Simulation summary

According to BLYP, MnCo3 (Pm-3m) (on the lattice of MnZn3) (remark: without LO-TO splitting) has a highest optical phonon frequency at Γ of 198 cm-1.